CdAs$_2$ [I4$_1$22] by r²SCAN+rVV10 => energy required to release solid cadmium 0.39 eV per Cd atom
CdPt [P2$_1$3] by r²SCAN+rVV10 (remark: the crystal is unstable) => energy required to release solid cadmium 0.27 eV per Cd atom